| formula | symmetry | system | functional | result |
|---|---|---|---|---|
| tetragonal MgMn2Pd5 | #139 | neutral missing palladium atom (next to 2 Mg, 4 Mn and 6 Pd), 32-atom simulation cell | HSE06 hybrid DFT | density of states within about 0.4 eV of the Fermi energy 0.229 states/eV per atom; total magnetic moment per cell 0.088 μB; highest spin moment of any atom 4.455 μB |
| orthorhombic V3Cr3Mn2 | #47 | nickel at the chromium position (next to 2 Cr and 6 V), substitution level 1/12 | r2SCAN meta-GGA | density of states within about 0.4 eV of the Fermi energy 0.628 states/eV per atom |
| hexagonal NbMo3S2Se6 | #187 | tellurium at the selenium position (site 3 of 3), substitution level 1/18 | r2SCAN meta-GGA | density of states within about 0.4 eV of the Fermi energy 0.191 states/eV per atom |
| trigonal Hf4ZrSe6Te4 | #156 | neutral missing tellurium atom (site 3 of 4), 45-atom simulation cell | rVV10 | density of states within about 0.4 eV of the Fermi energy 0.333 states/eV per atom |
| B2 PdCu | Pm-3m | Ga substituting for Cu, 6.25% Ga | HLE17 | density of states within about 0.4 eV of the Fermi energy 0.221 states/eV per atom |
| orthorhombic Sc3TiN4 | #65 | - | DFT-LDA | density of states within about 0.4 eV of the Fermi energy 0.193 states/eV per atom |
| orthorhombic Ta7Mo5 | #65 | hafnium at the tantalum position (next to 8 Ta), substitution level 1/14 | HSE06 hybrid DFT | density of states within about 0.4 eV of the Fermi energy 0.701 states/eV per atom |
| triclinic HfZr2MoC4 | #2 | - | r²SCAN+SOC | density of states within about 0.4 eV of the Fermi energy 0.319 states/eV per atom |